## C-type Lu2Si2O7, at 3 GPa
mBJ results
remark: doubtful
harmonic mean of the directional hole effective masses: 3.944 m_e

## ZnPtTaLi (space group F-43m)
LDA (VWN) results
harmonic mean of the directional hole effective masses: 0.294 m_e

## GeO2 (space group C2/m), -0.5% uniaxial strain along [001]
r2SCAN meta-GGA results
remark: doubtful
harmonic mean of the directional hole effective masses: 3.691 m_e

## InY3Te6 (space group R3m)
rev-vdW-DF2 results
remark: doubtful: the gap is so narrow that the bands may be inverted
harmonic mean of the directional hole effective masses: 0.477 m_e

## ordered Hf0.125Ti0.875O2 (space group P1)
GFN1-xTB (tight binding) results
harmonic mean of the directional hole effective masses: 2.699 m_e

## ZrPbO3 (space group P21/m)
r2SCAN meta-GGA results
remark: doubtful
harmonic mean of the directional hole effective masses: 1.353 m_e

## C6H11AuCl2S3 (space group P212121)
BEEF-vdW results
harmonic mean of the directional hole effective masses: 5.006 m_e

## Ag2MgBaAs2O8 (space group P-3)
TM results
remark: doubtful
harmonic mean of the directional hole effective masses: 1.867 m_e